At the PBEsol level, hexagonal BiNa$_3$ (P6$_3$/mmc) shows an a of 5.410 Å and a unit-cell edge length c of 9.628 Å. When BiNa3 (P63/mmc) is measured, a = 5.459, c = 9.674 Å (Na3As type).

According to r2SCAN, B$_{\mathrm{C}}$ (site 2 of 2) in CGe$_2$Si$_3$ (Cm) (1 out of 6) has an a of 13.71 Å, a cell parameter along the b axis of 3.568 Å, a unit-cell edge length c of 8.695 Å, a ⟨d⟩ from the doped site to its 4 NNs of 2.057 Å and a volume change per atom of 0.696 %.

According to GFN1-xTB (tight binding), ordered Si$_{1.5}$Ge$_{0.5}$C (P2$_1$) (remark: doubtful: the cell and its end members may not have kept one structure) has an energy of mixing ΔE$_{mix}$ (reference states: SiGe and SiC, both in space group Cmc21) of 35.09 meV atom⁻¹.

According to rev-vdW-DF2, MgPb$_3$O$_4$ (magnesium lead oxide) (I4mm) has a calculated density of 7.565 g/cc, a mean distance to the closest neighbouring atom of 2.135 Å, an a of 5.693 Å, a unit-cell edge length c of 9.616 Å, a mean nearest-neighbour (NN) distance of lead for a coordination number of 4 of 2.343 Å and a mean nearest-neighbour (NN) distance of magnesium for a coordination number of 4 of 2.011 Å.

According to r2SCAN, the (110) surface of LiF (Fm-3m) (21.3 Å film) has a surface energy per unit area of 0.9 J/m^2. Experiment gives LiF (Fm-3m) a surface energy of 0.34 J/m² (single crystal).

According to PET-OMat-S (machine-learned potential), GeSi$_8$Sn$_3$ (P1) has a heat of formation of 0.1 eV atom⁻¹.

According to HSE06@PBE, a freestanding sheet of 1T-HfSe$_2$ (P$\bar{3}$m1) (3-layer) has an E$_{vac}$ − E$_{VBM}$ of 5.9 eV.

According to HSE06@PBE, the (11$\bar{2}$0) face of SrCdF$_4$ (strontium cadmium fluoride) (R$\bar{3}$m) (4.0 Å thick film) has a calculated band gap of 6.5 eV.

At the PBE level, a freestanding sheet of HfSn$_3$S$_8$ (hafnium tin sulfide) (C2/m) (2-layer) shows an E$_{vac}$ − E$_{CBM}$ of 6.0 eV.

According to LDA, CoNi$_2$Al$_3$ intermetallic (P$\bar{3}$m1) has a DOS within ~0.4 eV of E$_F$ of 0.574 states/eV per atom and an energy of mixing ΔE$_{mix}$ (reference states: NiAl and CoAl, both in space group Pm$\bar{3}$m) of 23.11 meV atom⁻¹.

According to PBEsol, ordered Ge$_{0.5}$Si$_{0.5}$O$_2$ (Pmn2$_1$) has an a of 2.781 Å, a cell parameter along the b axis of 8.651 Å, a unit-cell edge length c of 4.302 Å, a calculated density of 5.285 g/cc, a mean distance to the closest neighbouring atom of 1.813 Å and a shortest nearest-neighbor distance of 1.790 Å.

At the r2SCAN level, ordered Hg$_{0.75}$Mg$_{0.25}$S$_{0.75}$Se$_{0.25}$ (Pm) (remark: doubtful) shows a calculated band gap of 0.5 eV.

At the Tersoff (force field) level, the (11-20) surface of SiC (R3m) (4.6 Å film) shows a surface energy per unit area of 2.3 J/m^2. In the lab, SiC (phase not stated) shows a mean surface energy of 2.8 J/m² (ceramic).

According to r2SCAN, Nb$_6$BiSb (niobium bismuth antimonide) (Pm$\bar{3}$) has a DOS within ~0.4 eV of E$_F$ of 0.595 states/eV per atom.

According to PET-MAD-S 1.6+D3(BJ) (machine-learned potential), a sheet of WSSe (R3m) (1 layer) has a cleavage energy E$_{cl}$ of 0.5 J/m^2.

According to PBE, Na$_{\mathrm{Mg}}$ (site 2 of 2) in ordered Mg$_{0.5}$Zn$_{0.5}$O (Pmmn) (25% Na-doped) has a total spin moment m$_s$ of the cell of 0.945 μ_B and a maximum local spin moment of 0.152 μ_B.

At the PBEsol level, the (11-20) surface of wurtzite ZnS (P63mc) (3.8 Å film) shows a mean distance to the closest neighbouring atom of 2.238 Å, a geometric slab thickness excluding atomic radii of 2.174 Å and a shortest nearest-neighbor distance of 2.238 Å.

According to MACE-MPA-0+D3(BJ) (machine-learned potential), BaO$_6$SnSrZr (Pmmm) has an atomic volume of 14 Å³/atom.

According to PBEsol+D3(BJ), the (100) surface of InGaAlN3 (P21) (9.8 Å film) has an E$_{vac}$ − E$_{VBM}$ of 5.4 eV.

According to PBE+D3(BJ), ordered Zr$_{0.5}$Ti$_{0.5}$Se$_{0.5}$Te$_{1.5}$ (Pm) has an a of 6.508 Å, a cell parameter along the b axis of 3.734 Å, a unit-cell edge length c of 12.75 Å and a lattice parameter β (conventional cell) of 90.31 degrees.

According to HSE06, a sheet of orthorhombic SiP (Cmc21) (1 layer) has an E$_{vac}$ − E$_{VBM}$ of 6.3 eV.

At the r2SCAN level, a neutral Li interstitial in MgSnN2 (P-6m2) (32-atom cell, from the pure elements) (remark: doubtful: it includes the strain energy of another functional's geometry) shows a formation enthalpy of 0.0 eV.

At the r²SCAN+rVV10 level, a sheet of Sn2GeSe6 (P-31m) (1 layer) shows an E$_{vac}$ − E$_{CBM}$ of 5.4 eV.

According to PBEsol, ordered Hg$_{0.5}$Zn$_{0.5}$Te (P$\bar{4}$m2) has an a of 4.437 Å, a unit-cell edge length c of 6.319 Å, a calculated density of 6.958 g/cc, a mean distance to the closest neighbouring atom of 2.687 Å and a mean nearest-neighbour (NN) distance of zinc for a coordination number of 4 of 2.647 Å.

According to RPBE, Sr2LaIn (Fm-3m) has an atomic volume of 40 Å³/atom.

According to r2SCAN, C$_{\mathrm{N}}$ in Li$_2$MnN$_2$ (lithium manganese nitride) (P$\bar{3}$m1) (12.5% C-doped) has an a of 3.027 Å, a unit-cell edge length c of 5.290 Å, a ⟨d⟩ from the doped site to its 6 NNs of 2.016 Å and a volume change per atom of 1.526 %.

According to PET-MAD-S 1.6 (machine-learned potential), the (100) face of Pb$_2$SnSe$_3$ (lead tin selenide) (Immm) (4.3 Å thick film) has a surface energy per unit area of 0.2 J/m^2.

At the PBE level, the (110) face of Ta$_2$MoCo intermetallic (Fm$\bar{3}$m) (6.7 Å thick film) shows a surface energy per unit area of 2.5 J/m^2.

At the PBEsol level, Ta$_{\mathrm{Ti}}$ in TiSi (titanium silicide) (Cmmm) (1 out of 16) shows a substitutional energy of 0.7 eV.

At the rev-vdW-DF2 level, V$_{\mathrm{Ta}}^{0}$ (site 2 of 2) in Ta$_2$TiMoS$_8$ (tantalum titanium molybdenum sulfide) (Pmm2) (24-atom simulation cell, with respect to the elemental phases) shows a formation enthalpy of 5.4 eV.

According to r2SCAN, MgHfN$_2$ (magnesium hafnium nitride) (I$\bar{4}$2d) has a calculated smallest valence-to-conduction band gap at the same k-point of 3.067 eV.

At the PBEsol level, ordered AlSb$_{0.5}$As$_{0.5}$ (Pmn2$_1$) shows an atomic volume of 26 Å³/atom.